{"compound": "Ag2Ba2AsSb", "space_group": "P-6m2", "system": "(11-20) surface, 4.7 Å film", "method": "SG4", "VBM depth below vacuum [eV]": 3.46}
{"compound": "Rb2TeO2F4", "system": "(110) film, about 10 Å thick ({10-10} on the underlying hexagonal axes), with K for the outermost Rb", "method": "HISS", "VBM depth below vacuum [eV]": 8.29}
{"compound": "In2SiS2Se", "space_group": "P-1", "system": "isolated sheet, 1 layer", "method": "r²SCAN-L", "VBM depth below vacuum [eV]": 5.09}
{"compound": "SrNiTeO6", "space_group": "P312", "system": "(11-20) surface, 10.0 Å film", "method": "r2SCAN", "remark": "doubtful: the cells may be in different spin or electronic states, so their differences needn't come from the stated change", "VBM depth below vacuum [eV]": 6.29}
{"compound": "GaZnAgSe3", "space_group": "Cm", "system": "(010) surface, 4.0 Å film", "method": "N12-SX", "remark": "doubtful: this k-mesh is coarse for a metal", "VBM depth below vacuum [eV]": 5.94}
{"compound": "AlCdCuTe3", "space_group": "Cm", "system": "(010) surface, 4.3 Å film", "method": "PBEsol", "VBM depth below vacuum [eV]": 4.94}
{"compound": "InCsBr3", "space_group": "Fm-3m", "system": "(110) surface, 16.1 Å film", "method": "HSE06", "VBM depth below vacuum [eV]": 5.87}
{"compound": "Sc2S3", "space_group": "Fddd", "system": "(010) surface, 7.7 Å film", "method": "HISS", "VBM depth below vacuum [eV]": 6.41}
{"compound": "Mo2WSe4Te2", "space_group": "Cm", "system": "isolated sheet, 1 layer", "method": "TASK", "remark": "doubtful", "VBM depth below vacuum [eV]": 5.44}
{"compound": "InGaAs2", "system": "(110) film, about 8 Å thick, with P for the outermost As", "method": "HISS+SOC", "VBM depth below vacuum [eV]": 5.78}
{"compound": "ordered Mg0.4Cd0.6Te", "space_group": "C2", "system": "(100) surface, 10.2 Å film", "method": "HSE03", "VBM depth below vacuum [eV]": 5.61}
{"compound": "Sn2Te5", "space_group": "C2/m", "system": "(100) surface, 11.7 Å film", "method": "TM", "VBM depth below vacuum [eV]": 4.68}